{"compound": "TiIrRhIn", "space_group": "I-4m2", "system": "-1% biaxial strain in the (001) plane", "method": "HSE", "calculated band gap E_g [eV]": 0.00}
{"compound": "In3Al2P3As2", "space_group": "#44", "system": "ε_biax = -1% in the (001) plane", "method": "GFN1-xTB (tight binding)", "frequency of the lowest Γ-point optical mode (negative values denote imaginary frequencies) [cm-1]": 22.29}
{"compound": "TiNbVW", "space_group": "F-43m", "system": "+0.75% biaxial strain in the (001) plane", "method": "GGA-PBEsol", "frequency of the lowest Γ-point optical mode (negative values denote imaginary frequencies) [cm-1]": 162.1}
{"compound": "BeNa2SnS4", "space_group": "I-4", "method": "HSE06+BSE", "binding energy of the first direct exciton [eV]": 0.367, "first bright exciton energy E_X [eV]": 3.079, "n(589 nm) with excitonic effects": 2.404}
{"compound": "Hf-Nb-Au compound Hf3Nb3Au2", "space_group": "#155", "method": "BEEF-vdW", "near-Fermi-level density of states (DOS, window half-width ≈ 0.4 eV) [states/eV per atom]": 0.762, "energy relative to the composition-weighted average of Nb3Au and Hf3Au in their Pm-3n forms [meV per atom]": -52.97}
{"compound": "RuPdGe2", "space_group": "P4/mmm", "method": "r²SCAN", "density [g/cm3]": 10.05, "mean nearest-neighbour distance [Å]": 2.642, "unit-cell edge length a [Å]": 3.003, "c [Å]": 6.465, "average Pd-site bond length (8 nearest neighbors) [Å]": 2.724}
{"compound": "PtCoSi", "space_group": "F-43m", "system": "on the lattice of PtPdSi", "method": "GGA-PBEsol", "calculated band gap E_g [eV]": 0.00}
{"compound": "Zn5S2Te3", "space_group": "Imm2", "method": "GGA-PBEsol", "hole effective mass (harmonic mean over directions) [mₑ]": 0.351, "Hill shear modulus [GPa]": 27.40, "isotropic Young's modulus in the Voigt–Reuss–Hill (VRH) scheme [GPa]": 71.02, "VRH Poisson's ratio": 0.296, "longitudinal sound velocity v_l (polycrystalline) [km/s]": 4.214}
{"compound": "Au2TiF6", "space_group": "P-31m", "method": "MS2", "volume per atom [Å³/atom]": 13.7}
{"compound": "Ag-In compound Ag6In", "space_group": "#12", "method": "r2SCAN+SOC", "near-Fermi-level density of states (DOS, window half-width ≈ 0.2 eV) [states/eV per atom]": 0.267}
{"compound": "Zn2F3I", "space_group": "#8", "method": "rVV10", "remark": "without LO-TO splitting", "highest phonon wavenumber at q = 0 (without LO–TO splitting) [cm-1]": 452}
{"compound": "C49 TiSi2", "space_group": "#63", "system": "+1.5% uniaxial strain parallel to [001]", "method": "r²SCAN", "frequency of the lowest Γ-point optical mode (negative values denote imaginary frequencies) [cm-1]": 200.1}
{"compound": "CuZn2Al", "space_group": "Pmm2", "method": "optB88-vdW", "near-Fermi-level density of states (DOS, window half-width ≈ 0.2 eV) [states/eV per atom]": 0.270, "average band velocity magnitude at E_F [10⁵ m/s]": 8.927}
{"compound": "CdZn3Se2STe", "space_group": "Cm", "method": "GGA-PBEsol", "isotropic aggregate V_S [km/s]": 2.102, "θ_D^el [K]": 242.3}
{"compound": "GdScO2", "space_group": "R-3m", "method": "SevenNet-l3i5 (machine-learned potential)", "Hill shear modulus [GPa]": 36.68, "isotropic Young's modulus in the Voigt–Reuss–Hill (VRH) scheme [GPa]": 96.81, "second-order elastic constant C11 [GPa]": 144.7, "second-order elastic constant C12 [GPa]": 64.95, "second-order elastic constant C13 [GPa]": 53.31, "second-order elastic constant C33 [GPa]": 172.8}
{"compound": "Zr-Ti-Li-In compound ZrTiLiIn", "space_group": "#99", "method": "GGA-PBEsol", "near-Fermi-level density of states (DOS, window half-width ≈ 0.2 eV) [states/eV per atom]": 0.539, "Hill shear modulus [GPa]": 37.98, "isotropic Young's modulus in the Voigt–Reuss–Hill (VRH) scheme [GPa]": 99.19, "second-order elastic constant C11 [GPa]": 108.0, "second-order elastic constant C12 [GPa]": 68.54, "second-order elastic constant C13 [GPa]": 74.92}
{"compound": "vanadium molybdenum chromium oxide (VMo2CrO6)", "space_group": "#146", "method": "GGA-PBEsol", "volume per atom [Å³/atom]": 9.6}
{"compound": "Mg-Ti-Pt-Ir compound MgTiPtIr", "space_group": "#216", "method": "SOGGA11", "remark": "doubtful: the cell is unstable against strain in DFT", "second-order elastic constant C11 [GPa]": 100.5, "second-order elastic constant C12 [GPa]": 216.4, "second-order elastic constant C44 [GPa]": 92.68}
{"compound": "TiAu5", "space_group": "Cmmm", "system": "at 20 GPa", "method": "HSEsol", "volume per atom [Å³/atom]": 15.3}
{"compound": "strontium copper zirconium selenide (Sr2Cu2ZrSe5)", "space_group": "#12", "method": "MACE-MPA-0 (machine-learned potential)", "bulk modulus B [GPa]": 44}
{"compound": "Lu3ScS8", "space_group": "P1", "system": "on the lattice of YLu3S8", "method": "r²SCAN", "static ε_r": 12.7}
{"compound": "Ti-Zn-Sn compound Ti2Zn2Sn", "space_group": "#65", "method": "HSE", "bulk modulus B [GPa]": 114}
{"compound": "TiCrSi3C5", "space_group": "#156", "method": "r²SCAN", "effective mass of electrons [mₑ]": 0.66}
{"compound": "calcium scandium titanium oxide (CaSc2TiO6)", "space_group": "#148", "system": "constrained to the CaSc2HfO6 lattice", "method": "r²SCAN", "frequency of the lowest Γ-point optical mode (negative values denote imaginary frequencies) [cm-1]": 130.6, "average ε_∞": 4.015, "directionally averaged long-wavelength refractive index": 2.004, "birefringence n_∥ − n_⊥ relative to the optic axis": -0.371}
{"compound": "Pd-Sn compound Pd5Sn", "space_group": "#12", "system": "ε_biax = -1.5% in the (010) plane", "method": "PET-OMat-S (machine-learned potential)", "frequency of the lowest Γ-point optical mode (negative values denote imaginary frequencies) [cm-1]": 95.34}
{"compound": "RhNi3", "space_group": "I4/mmm", "system": "on the lattice of CoNi3", "method": "r²SCAN", "mean nearest-neighbour distance [Å]": 2.451, "average Rh-site bond length (12 nearest neighbors) [Å]": 2.462}
{"compound": "CaB2HfO6", "space_group": "#167", "method": "r2SCAN+D3(BJ)", "effective mass of electrons [mₑ]": 1.67}
{"compound": "hafnium niobium aluminum carbide (Hf2NbAlC4)", "space_group": "#47", "method": "LDA", "calculated band gap E_g [eV]": 0.00}
{"compound": "Zr-Ru-Ga compound ZrRu4Ga3", "space_group": "#123", "method": "LDA", "volume per atom [Å³/atom]": 13.9}
{"compound": "Ti3Rh2CoAl3", "space_group": "P-62m", "method": "r²SCAN", "E_form [eV per atom]": -0.72}
{"compound": "Sn2SSeTe2", "space_group": "#156", "system": "ε_biax = -1% in the (0001) plane", "method": "HSE06+D3(BJ)", "volume per atom [Å³/atom]": 25.8}
{"compound": "TiMoGe2Si2", "space_group": "#38", "system": "-1% uniaxial strain parallel to [001]", "method": "GGA-PBEsol", "remark": "without LO-TO splitting", "highest phonon wavenumber at q = 0 (without LO–TO splitting) [cm-1]": 341}